At the r2SCAN+rVV10 level, Y8SiTe3Se3 (R-3m) shows an optical absorption per unit volume of a small spherical particle in water between 400 and 700 nm of 25 μm²/μm³ and an optical absorption per unit volume of a small spherical particle in water between 700 and 1350 nm of 12 μm²/μm³.
At the r²SCAN level, Bi2Hf2Ni4Sb2Zr (I-42m, No. 121) shows an energy separation ΔE to the next valence band of 0.33 eV.